| formula | system | method | remark | result |
|---|---|---|---|---|
| the aqueous equilibrium [Zr(OH)4(H2O)2] + C2H5NO2 ⇌ [Zr(C2H4NO2)(OH)3(H2O)] + 2 H2O | ligand, in any protonation state: acetohydroxamate | PBE0-D3(BJ)/SMD//B3LYP-D4 with 12 explicit outer waters | not checked against measurements, and ωB97M-V/SMD's mean absolute error on binding constants is 1.8 log units | log10 of the equilibrium constant at 25 °C 8.7 |
| aqueous ligand substitution [Sn(OH)4(H2O)2] + H4SiO4 → [Sn(H3SiO4)(OH)3(H2O)2] + H2O | ligand, in any protonation state: silicate | ωB97M-V/SMD//B3LYP-D4 with no outer waters | not checked against measurements, and ωB97M-V/SMD's mean absolute error on binding constants is 8.1 log units | log10 of the equilibrium constant at 25 °C 1.7; standard Gibbs energy of reaction at 25 °C -9.7 kJ/mol |
| aqueous ligand substitution [Zr(OH)4(H2O)2] + CH4N2O → [Zr(CH4N2O)(OH)4(H2O)] + H2O | ligand, in any protonation state: urea | r2SCAN-D4/SMD//B3LYP-D4 with 12 explicit outer waters | not checked against measurements, and ωB97M-V/SMD's mean absolute error on binding constants is 1.8 log units | log10 of the equilibrium constant at 25 °C 0.4 |
| ligand substitution in aqueous medium ([Ti(OH)4(H2O)2] + H⁺ + C2F3O2⁻ ⇄ [TiO(C2F3O2)(OH)(H2O)3] + H2O) | ligand, in any protonation state: trifluoroacetate | DLPNO-CCSD(T)/CBS//B3LYP-D4 plus ωB97M-V/SMD solvation with no outer waters and a literature proton hydration energy | not checked against measurements, and ωB97M-V/SMD's mean absolute error on binding constants is 8.1 log units | log10 of the equilibrium constant at 25 °C 12.9 |